First-principles data

| Crystal | Symmetry | Case | Functional | Atomic volume [Å³ per atom] |
|---|---|---|---|---|
| TaNbS4 | P-6m2 | 3 + 3 superlattice | HSE06+D3(BJ) | 17.9 |